Pd14ZnAs (space group Amm2), Rh substituting for Pd (site 1 of 7), 1 in 28 / r2SCAN / DOS within ~0.4 eV of EF 1.086 states/eV per atom
cubic titanium trialuminide, Nb substituting for Ti, substituted fraction x = 1/8 / r²SCAN+D3(BJ)-ATM / DOS within ~0.4 eV of EF 0.514 states/eV per atom
Ru3NbSi2 (space group #123), Mn substituting for Ru (13-fold site), substituted fraction x = 1/12 / HSE06 / DOS within ~0.4 eV of EF 0.367 states/eV per atom
Al4AgCuCo2 (space group #21) / HSEsol / DOS within ~0.4 eV of EF 0.102 states/eV per atom
Sc2Ir5P2 (space group P4/mmm), neutral Ir interstitial, 36-atom cell / PBEsol / DOS within ~0.4 eV of EF 0.376 states/eV per atom
Sn2PtIrMg4 (space group #187), Mn substituting for Ir, substituted fraction x = 1/4 / PBEsol+SOC / DOS within ~0.4 eV of EF 0.313 states/eV per atom / maximum local spin moment 2.779 Bohr magnetons / maximum absolute site-resolved orbital moment m_orb 0.032 Bohr magnetons
HfTi3CN2 (space group P1) / r2SCAN / DOS within ~0.4 eV of EF 0.338 states/eV per atom
W7Ti (space group #115) / r2SCAN / DOS within ~0.4 eV of EF 0.624 states/eV per atom
Hf5Te4 (space group #87), P substituting for Te, substituted fraction x = 1/12 / PBEsol / DOS within ~0.4 eV of EF 0.579 states/eV per atom
PtScMg (space group #157) / HISS / DOS within ~0.4 eV of EF 0.517 states/eV per atom
Pt2Cu (space group P-1) / r2SCAN / DOS within ~0.4 eV of EF 0.818 states/eV per atom
W2CaB6 (space group #71) / PBEsol / DOS within ~0.4 eV of EF 0.281 states/eV per atom